Simulation summary

With rev-vdW-DF2, we obtain for CH3CH2OH on clean Ni(100) (not dissociated, surface concentration 1.04E14 cm-2) a shortest bond from adsorbate O to surface Ni of 2.15 Å.